Computed values

compound, method, remark, result
"amorphous silicon aluminum oxynitride (Al/(Si+Al) = 0.43, N/(N+O) = 0.49)", r2SCAN+rVV10, a learned potential made the glass, density 2.957 g/cm³; Young's modulus 177 GPa; mean coordination of the cations 4.10; mean bond length 1.763 Å; formation energy -2.06 eV/atom
a-Ta0.61Al0.3Te0.09O2.155, r²SCAN, a learned potential made the glass, static dielectric constant 13.7
a-Si0.62Ge0.32Al0.06O1.97, r2SCAN+rVV10, a learned potential made the glass, density 2.767 g/cm³; Young's modulus 62.0 GPa; mean coordination of the cations 4.00; mean bond length 1.669 Å; formation energy -2.56 eV/atom
a-Hf0.6Si0.4O2, r2SCAN with HSE06's shift, a learned potential made the glass, theoretical Tauc gap 6.00 eV; refractive index at 633 nm 1.842
a-In0.69Zn0.15Ga0.08Sn0.08O1.465, r2SCAN+rVV10, a learned potential made the glass, density 6.611 g/cm³; Young's modulus 106 GPa; mean coordination of the cations 5.38; mean bond length 2.117 Å; formation energy -1.76 eV/atom
a-Hf0.43Zr0.24La0.06Te0.27O1.97, r²SCAN, a learned potential made the glass, static dielectric constant 18.9
a-Sn0.63Zn0.26In0.11O1.69, r2SCAN with HSE06's shift, a learned potential made the glass, refractive index at 633 nm 2.094
amorphous Hf73Al21Nb6 oxide, r2SCAN+rVV10, a learned potential made the glass, density 8.205 g/cm³; Young's modulus 153 GPa; mean coordination of the cations 6.10; mean bond length 2.054 Å; formation energy -3.58 eV/atom
amorphous Si39Sr39Mg22 oxide, a learned potential, -, density 3.484 g/cm³; number density 68.97 atoms/nm³; mean coordination of the cations 5.318
amorphous Fe0.78P0.22 alloy, r²SCAN, a learned potential made the glass, density 7.092 g/cm³; mean coordination 12.2; mean bond length 2.563 Å; formation energy -0.128 eV/atom
a-Si0.71B0.23Al0.06O1.855, r2SCAN+rVV10, a learned potential made the glass, density 2.152 g/cm³; Young's modulus 52.1 GPa; mean coordination of the cations 3.76; mean bond length 1.581 Å; formation energy -2.87 eV/atom
a-Ge0.33Si0.14Te0.392Se0.138, HSE06, a learned potential made the glass, theoretical gap without tail states 1.58 eV